DFT results

With LDA, we obtain for CuAuK2Se2 (C2/m, #12) a theoretical band gap of 1.1 eV.

As measured, unstrained CdTe (sphalerite, F-43m) has a band gap of 1.5 eV (at Γ). With DD-RSH-CAM, we obtain for cinnabar-phase cadmium telluride (-0.5% uniaxial deformation along [1-100]) a theoretical band gap of 1.0 eV.

With evGW@r2SCAN, we obtain for Ba2YSbO6 (Fm-3m) (on the lattice of Ba2ScSbO6) a theoretical band gap of 7.1 eV.

Calculations on In3AlP3As (Pm, #6) with HSE06 yield a theoretical band gap of 1.6 eV.

Calculations on Ni2Ge3O8 (C2/m, #12) with r2SCAN+rVV10 yield a theoretical band gap of 2.2 eV.

With HSE06, we obtain for KCaBN2 (I-4m2) a theoretical band gap of 2.5 eV.

With optB88-vdW, we obtain for beta-selenium dioxide (Pmc2_1, #26) (+1.6% biaxial strain in (001), no Poisson relaxation) a theoretical band gap of 3.3 eV.

As measured, BeTe (F-43m) has a band gap of 2.8 eV. With B3LYP, we obtain for B3 beryllium telluride a theoretical band gap of 3.3 eV.

With HSE06, we obtain for In5P2As2Sb (I-4m2, #119) a theoretical band gap of 0.5 eV.

Calculations on KHTe (P2_1/m, #11) with r²SCAN yield a theoretical band gap of 2.9 eV.

Measurements on unstrained Co2MnSi (full-Heusler, Fm-3m) find a band gap of 0 eV (metallic, no gap). With LDA, we obtain for Heusler Co2MnSi (Fm-3m, #225) (-0.5% (001) biaxial strain) a theoretical band gap of 0.0 eV.

With HSE06, we obtain for InCuHgSiS4 (I-4) a theoretical band gap of 0.0 eV.